[DFT (LDA)] Ni-Au-Sn compound NiAuSn8 (C222), (010) facet, 11.4 Å film: work function = 4.33 eV
[DFT-PBEsol] Hf2CN (P4/mmm), (110) surface, 4.5 Å film: work function = 2.62 eV
[DFT-PBEsol] lithium rhodium arsenide LiRh2As (Fm-3m), (110) facet, 4.1 Å film: work function = 4.24 eV
[r2SCAN+SOC] Heusler AlRu2Ti(110) surface, 12.8 Å film: work function = 4.61 eV